DFT results

Compound & Space group & Case & Functional & Remark & Result \\
\hline
Pt1 S3 Se1 Ti1 & Cm & V_S (q = 0) center (site 2 of 3), 36-atom supercell, elemental reference states & HSE06+D3(BJ) & doubtful: it includes the strain energy of another functional's geometry & formation enthalpy 2.1 eV \\
hexagonal tantalum diboride & - & (11-20) face, 6.2 Å thin film & PET-OMat-S (machine-learned potential) & - & specific surface energy 2.5 J/m² \\
Bi2 S2 Se1 & - & Br_Se center in a sheet, on 1 of 7 sublattice sites & HSE & doubtful & WF 4.7 eV \\
Mg2GaGe & P21/m & (010) surface, 6.0 Å film & HSE & - & WF 4.1 eV \\